Relaxed structures from a DFT study of Sb on Al's site at the Al core of the 30° Shockley partial in AlSb (F-43m)

They can include metastable forms and reference structures, such as a clean host or a free molecule. Learned potentials proposed many of the starting structures, and made any amorphous part.

The defect in the perfect supercell (Al287Sb289, charge +1, net moment 1 μB), relaxed in r2SCAN:
576
Lattice="22.7057 -21.4071 0 22.7057 21.4071 0 0 0 17.4789" pbc="T T T"
Sb 22.708 -18.731 0
Al 25.231 -17.842 0.001
Sb 17.661 -15.162 0
Sb 25.227 -15.166 0.001
Al 20.184 -14.271 0
Al 27.749 -14.278 0.001
Sb 12.615 -11.596 0
Sb 20.182 -11.597 0
Sb 27.745 -11.601 0.001
Al 15.137 -10.705 0
Al 22.704 -10.706 0
Al 30.265 -10.713 0.006
Sb 15.137 -8.03 0
Sb 22.702 -8.031 0
Sb 30.242 -8.034 0.009
Al 10.094 -7.138 0
Al 17.659 -7.139 0
Al 25.221 -7.137 0.001
Sb 10.093 -4.463 0
Sb 17.66 -4.464 0
Sb 25.224 -4.462 0
Sb 32.782 -4.451 0.002
Sb 40.377 -4.451 0.01
Al 5.051 -3.57 0
Al 12.616 -3.573 0
Al 20.181 -3.572 0
Al 27.743 -3.566 0.002
Sb 5.048 -0.895 0
Sb 12.615 -0.897 0
Sb 20.183 -0.897 0
Sb 27.748 -0.892 0
Sb 35.313 -0.861 0.01
Sb 42.894 -0.888 0.001
Al 0.008 0.002 0.001
Al 7.571 -0.006 0
Al 15.137 -0.008 0
Al 22.704 -0.003 0
Al 30.267 0.004 0.002
Al 37.847 0.01 0.006
Sb 7.568 2.67 0
Sb 15.138 2.669 0
Sb 22.706 2.672 0
Sb 30.273 2.678 0
Sb 37.844 2.682 0.001
Al 10.091 3.556 0.001
Al 17.662 3.556 0
Al 25.228 3.566 0
Al 32.794 3.573 0.001
Al 40.369 3.572 0.001
Sb 10.088 6.234 0.001
Sb 17.664 6.233 0.002
Sb 25.23 6.241 0
Sb 32.797 6.246 0
Al 12.612 7.112 0.002
Al 20.187 7.126 0
Al 27.752 7.135 0
Al 35.32 7.136 0
Sb 12.608 9.795 0.01
Sb 20.19 9.804 0.002
Sb 27.753 9.81 0
Al 15.144 10.624 0.011
Al 22.714 10.7 0
Al 30.276 10.703 0
Sb 22.715 13.376 0.002
Sb 30.277 13.378 0
Al 17.734 14.288 0.011
Al 25.239 14.27 0
Sb 25.233 16.945 0
Al 20.202 17.846 0.002
Al 32.747 -7.119 0.055
Al 35.286 -3.527 0.055
Sb 15.249 13.298 0.185
Al 21.447 -17.839 2.185
Sb 21.444 -15.165 2.185
Sb 29.011 -15.168 2.186
Al 16.399 -14.271 2.185
Al 23.966 -14.274 2.186
Sb 16.398 -11.596 2.185
Sb 23.964 -11.599 2.185
Sb 31.53 -11.603 2.188
Al 11.354 -10.705 2.185
Al 18.921 -10.705 2.185
Al 26.484 -10.707 2.187
Sb 11.354 -8.03 2.184
Sb 18.92 -8.03 2.185
Sb 26.475 -8.032 2.189
Sb 34.05 -8.038 2.196
Al 13.877 -7.139 2.184
Al 21.441 -7.139 2.185
Al 28.99 -7.134 2.198
Al 36.554 -7.118 2.244
Sb 6.31 -4.462 2.185
Sb 13.876 -4.464 2.185
Sb 21.443 -4.463 2.184
Sb 29.005 -4.46 2.187
Sb 36.586 -4.45 2.195
Al 8.833 -3.572 2.185
Al 16.398 -3.573 2.185
Al 23.963 -3.569 2.185
Al 31.522 -3.56 2.195
Al 39.112 -3.557 2.195
Sb 1.266 -0.892 2.186
Sb 8.831 -0.896 2.185
Sb 16.399 -0.897 2.185
Sb 23.965 -0.894 2.185
Sb 31.531 -0.887 2.187
Sb 39.107 -0.886 2.188
Al 3.789 -0.002 2.185
Al 11.354 -0.008 2.185
Al 18.921 -0.007 2.185
Al 26.486 0 2.186
Al 34.047 0.019 2.198
Al 41.633 0.004 2.187
Sb 3.785 2.674 2.185
Sb 11.353 2.669 2.186
Sb 18.923 2.669 2.185
Sb 26.489 2.675 2.185
Sb 34.055 2.689 2.189
Sb 41.629 2.677 2.185
Al 6.308 3.562 2.185
Al 13.876 3.555 2.186
Al 21.445 3.562 2.185
Al 29.01 3.569 2.185
Al 36.581 3.573 2.187
Sb 13.877 6.233 2.188
Sb 21.447 6.239 2.185
Sb 29.013 6.243 2.184
Sb 36.582 6.246 2.185
Al 8.827 7.126 2.187
Al 16.404 7.108 2.192
Al 23.97 7.132 2.185
Al 31.535 7.137 2.185
Sb 16.412 9.786 2.203
Sb 23.971 9.808 2.186
Sb 31.537 9.811 2.184
Al 11.344 10.69 2.195
Al 18.932 10.694 2.186
Al 26.494 10.702 2.185
Sb 18.948 13.373 2.203
Sb 26.495 13.377 2.185
Al 21.47 14.273 2.192
Al 29.018 14.27 2.185
Sb 21.453 16.947 2.188
Al 23.977 17.84 2.186
Sb 22.707 -18.732 4.37
Al 25.23 -17.842 4.37
Sb 17.66 -15.164 4.37
Sb 25.228 -15.166 4.37
Al 20.183 -14.273 4.37
Al 27.75 -14.276 4.37
Sb 12.614 -11.596 4.37
Sb 20.181 -11.598 4.37
Sb 27.748 -11.6 4.37
Al 15.137 -10.705 4.37
Al 22.703 -10.706 4.37
Al 30.267 -10.708 4.372
Sb 15.136 -8.03 4.369
Sb 22.699 -8.031 4.371
Sb 30.266 -8.031 4.372
Al 10.095 -7.138 4.369
Al 17.658 -7.139 4.369
Al 25.218 -7.137 4.373
Al 32.783 -7.133 4.379
Sb 10.093 -4.463 4.37
Sb 17.659 -4.464 4.369
Sb 25.224 -4.462 4.37
Sb 32.793 -4.459 4.371
Sb 40.371 -4.458 4.373
Al 5.051 -3.569 4.37
Al 12.616 -3.573 4.37
Al 20.181 -3.573 4.369
Al 27.743 -3.566 4.372
Al 35.311 -3.558 4.379
Sb 5.048 -0.894 4.37
Sb 12.615 -0.897 4.37
Sb 20.183 -0.898 4.369
Sb 27.747 -0.891 4.37
Sb 35.319 -0.886 4.371
Sb 42.892 -0.891 4.37
Al 0.005 0.001 4.37
Al 7.571 -0.004 4.37
Al 15.138 -0.008 4.37
Al 22.704 -0.003 4.369
Al 30.267 0.004 4.372
Al 37.842 0.006 4.372
Sb 7.569 2.672 4.37
Sb 15.138 2.668 4.37
Sb 22.706 2.672 4.369
Sb 30.272 2.678 4.37
Sb 37.843 2.678 4.37
Al 10.092 3.56 4.37
Al 17.662 3.553 4.372
Al 25.227 3.566 4.369
Al 32.792 3.576 4.373
Al 40.367 3.569 4.37
Sb 10.09 6.237 4.37
Sb 17.666 6.229 4.376
Sb 25.23 6.241 4.369
Sb 32.796 6.249 4.371
Al 12.613 7.124 4.371
Al 20.187 7.128 4.371
Al 27.752 7.135 4.369
Al 35.32 7.137 4.37
Sb 12.613 9.803 4.373
Sb 20.188 9.806 4.372
Sb 27.754 9.81 4.369
Al 15.134 10.693 4.374
Al 22.712 10.7 4.371
Al 30.276 10.703 4.369
Sb 15.146 13.372 4.387
Sb 22.719 13.375 4.376
Sb 30.278 13.378 4.369
Al 17.668 14.275 4.374
Al 25.241 14.271 4.372
Sb 25.234 16.946 4.37
Al 20.191 17.842 4.371
Al 21.446 -17.84 6.554
Sb 21.444 -15.165 6.554
Sb 29.012 -15.168 6.554
Al 16.398 -14.272 6.554
Al 23.967 -14.274 6.554
Sb 16.398 -11.597 6.554
Sb 23.965 -11.599 6.554
Sb 31.532 -11.601 6.554
Al 11.354 -10.704 6.554
Al 18.92 -10.706 6.554
Al 26.485 -10.706 6.554
Sb 11.354 -8.03 6.554
Sb 18.917 -8.031 6.554
Sb 26.484 -8.031 6.554
Sb 34.055 -8.032 6.554
Al 13.877 -7.139 6.554
Al 21.438 -7.138 6.554
Al 29.003 -7.136 6.554
Al 36.574 -7.132 6.554
Sb 6.311 -4.462 6.554
Sb 13.876 -4.464 6.554
Sb 21.442 -4.463 6.554
Sb 29.008 -4.461 6.554
Sb 36.582 -4.458 6.554
Al 8.834 -3.571 6.554
Al 16.398 -3.573 6.554
Al 23.962 -3.569 6.554
Al 31.527 -3.564 6.554
Al 39.105 -3.562 6.554
Sb 1.265 -0.893 6.554
Sb 8.832 -0.895 6.554
Sb 16.399 -0.898 6.554
Sb 23.964 -0.894 6.554
Sb 31.532 -0.89 6.554
Sb 39.106 -0.889 6.554
Al 3.788 -0.002 6.554
Al 11.354 -0.006 6.554
Al 18.922 -0.01 6.554
Al 26.485 0.001 6.554
Al 34.053 0.007 6.554
Al 41.631 0.003 6.554
Sb 3.785 2.673 6.554
Sb 11.354 2.67 6.554
Sb 18.925 2.665 6.554
Sb 26.488 2.676 6.554
Sb 34.057 2.68 6.554
Sb 41.628 2.676 6.554
Al 6.308 3.563 6.554
Al 13.876 3.559 6.554
Al 21.445 3.562 6.554
Al 29.009 3.569 6.554
Al 36.58 3.571 6.554
Sb 13.877 6.236 6.554
Sb 21.448 6.238 6.554
Sb 29.012 6.244 6.554
Sb 36.581 6.244 6.554
Al 8.828 7.129 6.554
Al 16.399 7.124 6.554
Al 23.971 7.132 6.554
Al 31.534 7.14 6.554
Sb 16.402 9.803 6.554
Sb 23.972 9.807 6.554
Sb 31.536 9.814 6.554
Al 11.346 10.698 6.554
Al 18.925 10.699 6.554
Al 26.495 10.701 6.554
Sb 18.929 13.376 6.554
Sb 26.5 13.377 6.554
Al 21.453 14.272 6.554
Al 29.021 14.27 6.554
Sb 21.45 16.947 6.554
Al 23.974 17.839 6.554
Sb 22.707 -18.732 8.739
Al 25.23 -17.842 8.739
Sb 17.66 -15.164 8.739
Sb 25.228 -15.166 8.739
Al 20.183 -14.273 8.739
Al 27.75 -14.276 8.739
Sb 12.615 -11.596 8.739
Sb 20.181 -11.598 8.739
Sb 27.748 -11.6 8.739
Al 15.137 -10.705 8.739
Al 22.703 -10.706 8.739
Al 30.267 -10.708 8.736
Sb 15.137 -8.03 8.74
Sb 22.699 -8.031 8.738
Sb 30.266 -8.031 8.737
Al 10.095 -7.138 8.74
Al 17.658 -7.139 8.74
Al 25.218 -7.137 8.735
Al 32.783 -7.133 8.73
Sb 10.093 -4.463 8.739
Sb 17.659 -4.464 8.74
Sb 25.224 -4.462 8.739
Sb 32.793 -4.459 8.738
Sb 40.371 -4.458 8.736
Al 5.051 -3.569 8.739
Al 12.616 -3.573 8.739
Al 20.181 -3.573 8.74
Al 27.743 -3.566 8.737
Al 35.311 -3.558 8.73
Sb 5.048 -0.894 8.739
Sb 12.615 -0.897 8.739
Sb 20.183 -0.898 8.74
Sb 27.747 -0.891 8.738
Sb 35.319 -0.886 8.737
Sb 42.892 -0.891 8.738
Al 0.005 0.001 8.739
Al 7.571 -0.004 8.739
Al 15.138 -0.008 8.739
Al 22.704 -0.003 8.74
Al 30.267 0.004 8.737
Al 37.842 0.006 8.736
Sb 7.569 2.672 8.739
Sb 15.138 2.668 8.738
Sb 22.706 2.672 8.74
Sb 30.272 2.678 8.738
Sb 37.843 2.678 8.739
Al 10.092 3.56 8.739
Al 17.662 3.553 8.737
Al 25.228 3.566 8.74
Al 32.792 3.576 8.735
Al 40.367 3.569 8.739
Sb 10.09 6.237 8.738
Sb 17.666 6.229 8.733
Sb 25.23 6.241 8.74
Sb 32.796 6.249 8.738
Al 12.613 7.124 8.738
Al 20.187 7.128 8.738
Al 27.752 7.135 8.74
Al 35.32 7.137 8.739
Sb 12.613 9.803 8.736
Sb 20.188 9.806 8.736
Sb 27.754 9.81 8.74
Al 15.134 10.693 8.735
Al 22.712 10.7 8.738
Al 30.276 10.703 8.74
Sb 15.146 13.372 8.722
Sb 22.719 13.376 8.733
Sb 30.278 13.378 8.74
Al 17.668 14.275 8.735
Al 25.241 14.271 8.737
Sb 25.234 16.946 8.738
Al 20.191 17.842 8.738
Al 21.447 -17.839 10.924
Sb 21.444 -15.165 10.924
Sb 29.011 -15.168 10.923
Al 16.399 -14.271 10.924
Al 23.966 -14.274 10.923
Sb 16.398 -11.596 10.924
Sb 23.964 -11.599 10.924
Sb 31.53 -11.603 10.921
Al 11.354 -10.705 10.924
Al 18.921 -10.705 10.924
Al 26.484 -10.707 10.922
Sb 11.354 -8.03 10.925
Sb 18.92 -8.03 10.924
Sb 26.475 -8.032 10.92
Sb 34.05 -8.038 10.913
Al 13.877 -7.139 10.925
Al 21.441 -7.139 10.924
Al 28.99 -7.134 10.911
Al 36.554 -7.118 10.865
Sb 6.31 -4.462 10.924
Sb 13.876 -4.464 10.924
Sb 21.443 -4.463 10.924
Sb 29.005 -4.46 10.922
Sb 36.586 -4.45 10.914
Al 8.833 -3.572 10.924
Al 16.398 -3.573 10.924
Al 23.963 -3.569 10.924
Al 31.522 -3.56 10.914
Al 39.112 -3.557 10.914
Sb 1.266 -0.892 10.923
Sb 8.831 -0.896 10.924
Sb 16.399 -0.897 10.924
Sb 23.965 -0.894 10.924
Sb 31.531 -0.887 10.922
Sb 39.107 -0.886 10.921
Al 3.789 -0.002 10.924
Al 11.354 -0.008 10.924
Al 18.921 -0.007 10.924
Al 26.486 0 10.923
Al 34.047 0.019 10.911
Al 41.633 0.004 10.922
Sb 3.785 2.674 10.924
Sb 11.353 2.669 10.923
Sb 18.923 2.669 10.924
Sb 26.489 2.675 10.924
Sb 34.055 2.689 10.92
Sb 41.629 2.677 10.923
Al 6.308 3.562 10.924
Al 13.876 3.555 10.923
Al 21.445 3.562 10.924
Al 29.01 3.569 10.924
Al 36.581 3.573 10.922
Sb 13.877 6.233 10.921
Sb 21.447 6.239 10.923
Sb 29.013 6.243 10.924
Sb 36.582 6.246 10.924
Al 8.827 7.126 10.922
Al 16.404 7.108 10.917
Al 23.97 7.132 10.924
Al 31.535 7.137 10.924
Sb 16.412 9.786 10.906
Sb 23.971 9.808 10.923
Sb 31.537 9.811 10.924
Al 11.344 10.69 10.914
Al 18.932 10.694 10.923
Al 26.494 10.702 10.924
Sb 18.948 13.373 10.906
Sb 26.495 13.377 10.924
Al 21.47 14.273 10.917
Al 29.018 14.27 10.924
Sb 21.453 16.947 10.921
Al 23.977 17.84 10.923
Sb 15.249 13.298 12.924
Sb 22.708 -18.731 13.108
Al 25.231 -17.842 13.108
Sb 17.661 -15.162 13.108
Sb 25.227 -15.166 13.108
Al 20.184 -14.272 13.109
Al 27.749 -14.278 13.107
Sb 12.615 -11.597 13.109
Sb 20.182 -11.597 13.109
Sb 27.745 -11.601 13.108
Al 15.137 -10.705 13.109
Al 22.704 -10.706 13.109
Al 30.265 -10.713 13.103
Sb 15.137 -8.03 13.109
Sb 22.702 -8.031 13.109
Sb 30.242 -8.034 13.1
Al 10.094 -7.138 13.109
Al 17.659 -7.139 13.109
Al 25.221 -7.136 13.108
Al 32.747 -7.119 13.054
Sb 10.093 -4.463 13.109
Sb 17.66 -4.464 13.109
Sb 25.224 -4.462 13.109
Sb 32.783 -4.451 13.107
Sb 40.377 -4.451 13.099
Al 5.051 -3.57 13.109
Al 12.616 -3.573 13.109
Al 20.181 -3.572 13.109
Al 27.743 -3.566 13.107
Al 35.286 -3.527 13.054
Sb 5.048 -0.895 13.109
Sb 12.615 -0.897 13.109
Sb 20.183 -0.897 13.109
Sb 27.748 -0.892 13.109
Sb 35.314 -0.861 13.099
Sb 42.894 -0.888 13.107
Al 0.008 0.002 13.108
Al 7.571 -0.006 13.109
Al 15.137 -0.008 13.109
Al 22.704 -0.003 13.109
Al 30.267 0.004 13.107
Al 37.847 0.01 13.103
Sb 7.568 2.67 13.108
Sb 15.138 2.669 13.109
Sb 22.706 2.672 13.109
Sb 30.273 2.678 13.109
Sb 37.844 2.682 13.108
Al 10.091 3.556 13.108
Al 17.662 3.556 13.109
Al 25.228 3.566 13.109
Al 32.794 3.573 13.108
Al 40.369 3.572 13.108
Sb 10.088 6.234 13.107
Sb 17.664 6.233 13.107
Sb 25.23 6.241 13.109
Sb 32.797 6.246 13.109
Al 12.612 7.112 13.107
Al 20.187 7.126 13.109
Al 27.752 7.135 13.109
Al 35.32 7.136 13.109
Sb 12.608 9.795 13.099
Sb 20.19 9.804 13.107
Sb 27.753 9.81 13.109
Al 15.144 10.624 13.098
Al 22.714 10.7 13.109
Al 30.276 10.703 13.109
Sb 22.715 13.376 13.107
Sb 30.277 13.378 13.109
Al 17.734 14.288 13.098
Al 25.239 14.27 13.109
Sb 25.233 16.945 13.108
Al 20.202 17.846 13.107
Al 21.452 -17.834 15.294
Sb 21.446 -15.16 15.294
Sb 29.003 -15.176 15.294
Al 16.399 -14.271 15.294
Al 23.969 -14.272 15.294
Sb 16.398 -11.597 15.294
Sb 23.966 -11.597 15.294
Sb 31.51 -11.621 15.294
Al 11.354 -10.705 15.294
Al 18.921 -10.706 15.294
Al 26.487 -10.706 15.294
Sb 33.834 -8.111 15.294
Sb 11.354 -8.03 15.294
Sb 18.92 -8.031 15.294
Sb 26.482 -8.03 15.294
Al 13.876 -7.139 15.294
Al 21.441 -7.138 15.294
Al 28.999 -7.132 15.294
Sb 36.578 -7.135 15.294
Sb 6.31 -4.462 15.294
Sb 13.876 -4.464 15.294
Sb 21.443 -4.463 15.294
Sb 29.004 -4.459 15.294
Sb 36.584 -4.221 15.294
Al 8.833 -3.572 15.294
Al 16.398 -3.573 15.294
Al 23.963 -3.569 15.294
Al 31.519 -3.558 15.294
Al 39.172 -3.527 15.294
Sb 1.264 -0.894 15.294
Sb 8.831 -0.896 15.294
Sb 16.399 -0.897 15.294
Sb 23.965 -0.894 15.294
Sb 31.53 -0.886 15.294
Sb 39.118 -0.861 15.294
Al 3.787 -0.004 15.294
Al 11.354 -0.007 15.294
Al 18.922 -0.007 15.294
Al 26.486 0 15.294
Al 34.049 0.01 15.294
Al 41.647 0.018 15.294
Sb 3.782 2.67 15.294
Sb 11.353 2.669 15.294
Sb 18.923 2.669 15.294
Sb 26.489 2.675 15.294
Sb 34.057 2.682 15.294
Sb 41.634 2.688 15.294
Al 6.305 3.556 15.294
Al 13.876 3.555 15.294
Al 21.445 3.562 15.294
Al 29.01 3.569 15.294
Al 36.581 3.571 15.294
Sb 13.876 6.234 15.294
Sb 21.447 6.238 15.294
Sb 29.013 6.243 15.294
Sb 36.582 6.244 15.294
Al 8.819 7.109 15.294
Al 16.402 7.112 15.294
Al 23.97 7.132 15.294
Al 31.535 7.137 15.294
Sb 16.412 9.794 15.294
Sb 23.971 9.808 15.294
Sb 31.536 9.811 15.294
Al 11.336 10.624 15.294
Al 18.937 10.69 15.294
Al 26.495 10.702 15.294
Sb 18.94 13.369 15.294
Sb 26.495 13.377 15.294
Al 21.465 14.273 15.294
Al 29.018 14.27 15.294
Sb 21.451 16.947 15.294
Al 23.976 17.839 15.294
